1. monoclinic GeO$_7$SiY$_2$ in Cm, No. 8: WC formation energy from the elements -2.95 eV atom⁻¹
2. rhombohedral MgS$_3$Se$_2$Zn$_4$ in R3m, No. 160: PBEsol calculated smallest direct gap 1.624 eV
3. Th2Au in I4/mcm: PBEsol (remark: without LO-TO splitting) highest optical phonon frequency at Γ 128 cm⁻¹
4. InLi3O2 in Cmce: PBEsol formation energy from the elements -1.26 eV atom⁻¹
5. In$_4$S$_3$Te, 2D sheet, +2% biaxial strain in its plane: PBE calculated smallest direct gap 1.792 eV
6. Ti2Cl3Br3, sheet: r2SCAN highest spin magnetic moment among all atomic sites 0.766 Bohr magnetons
7. hexagonal Ge$_3$Ni$_6$Si$_3$Zr in P$\bar{6}$m2, No. 187: PBE formation energy from the elements -0.43 eV atom⁻¹
8. tetragonal Fe$_2$PdRu in P4/mmm, No. 123, +1.5% biaxial strain in the (100) plane, other dimensions held: PBEsol (remark: not the ground state) calculated E$_g$ 0.00 eV
9. tetragonal ZnO (zinc monoxide) in P4$_2$/mnm, No. 136: PBE0@PBE calculated smallest direct gap 3.226 eV [expt.: ZnO (P63mc): band gap 3.2 eV (bulk)]
10. ScGaN2 in P3m1: PBE lowest zone-center optical phonon frequency (negative if imaginary) 144.5 cm⁻¹, one-third of the trace of the high-frequency dielectric tensor 6.611
11. tetragonal CdHgS$_2$ in P$\bar{4}$m2, No. 115: MACE-MPA-0 (machine-learned potential) lowest zone-center optical phonon frequency (negative if imaginary) 33.34 cm⁻¹
12. Sn2HF in P-4m2, at 6 GPa: PBE cell volume per atom 17.0 Å³/atom